First-principles data

1. Ga4In2O9 (C2/m), element: Ga: r2SCAN-L mean shielding of ⁷¹Ga 1584 ppm, spread of ⁷¹Ga's shielding between its sites 193 ppm